Computed values

When SrAu5 (space group No. 191) is calculated with SCAN (remark: doubtful), the N(E) within ~0.2 eV of EF is 0.406 states/eV per atom.
We ran MS0 on Ta4W2Mo3 (space group No. 164) and found that its N(E) within ~0.2 eV of EF is 0.543 states/eV per atom.